DFT results

At the LAK level, ZrYB4 (P6/mmm) shows a volume of 11.3 Å³ per atom.